Calculated properties

* gallium bromide GaBr2, film, in (001) orientation,, about 10 Å thick: rev-vdW-DF2 lattice constant a 7.444 Å, lattice constant b 9.819 Å, mean distance to the nearest neighbour 2.476 Å, height between the outermost atoms 9.131 Å
* (010)-oriented Ga3AlN2As2 surface (Cm), 8.9 Å film: MS0 electron affinity 4.27 eV
* (010)-oriented Cd3S2Te surface (Imm2), 19.3 Å film: HSE06 hybrid DFT surface energy 0.40 J/m2
* TaNiAl2 intermetallic, film, in (110) orientation,, about 8 Å thick (on the ordered crystal's own axes), with Ti for the outermost Al: r2SCAN meta-GGA theoretical band gap 0.00 eV
* orthorhombic HgO: HSE06+D3(BJ) theoretical widest gap near the Fermi level 2.450 eV, theoretical gap between filled and empty levels 2.450 eV; vs measured: band gap = 1.9 eV (montroydite)
* K2CdGeO4 (I-4): DFT-LDA theoretical band gap 2.28 eV
* AgAlSe2 (P-4m2), Zn substituting for Ag, 1 in 8: SevenNet-0 (machine-learned potential) substitution energy -0.69 eV
* lanthanum palladium silicide LaPdSi (P63/mmc): HSE06 hybrid DFT density of states within about 0.4 eV of the Fermi level 0.562 states/eV per atom
* Al2SbP (I-42d): HSE06 hybrid DFT energy of mixing from AlP and AlSb in the P42/mnm structure 75.62 meV/atom
* YPtAu2 intermetallic (I4/mmm), (100) surface, 4.1 Å film: GGA-PBEsol theoretical band gap 0.00 eV
* NbRu4CuAl4 (Amm2), (010) surface, 4.2 Å film: HSE06 hybrid DFT theoretical band gap 0.00 eV
* CdInGaO4 (Cm), neutral Cd vacancy, 28-atom cell, from the pure elements: DFT-LDA (remark: doubtful: it includes the strain energy of another functional's geometry) defect formation energy 5.12 eV
* TaNbCo2 (P21/m), (010) surface, 5.9 Å film: MACE-MPA-0 (machine-learned potential) surface energy 2.25 J/m2
* TiRh4Al5 intermetallic (P4/mmm), (110) surface, 6.3 Å film: r2SCAN meta-GGA mean distance to the nearest neighbour 2.539 Å, distance between the film's outermost nuclei 4.346 Å, shortest distance between two atoms 2.455 Å
* HfTiCu intermetallic (P4/nmm), (110) surface, 6.5 Å film: DFT-LDA work function 3.66 eV
* Ca12Sn2SiGeO4 (Pmm2): SevenNet-l3i5+D3(BJ) (machine-learned potential) transverse speed of sound in a polycrystal 3.361 km/s, elastic Debye temperature 402.3 K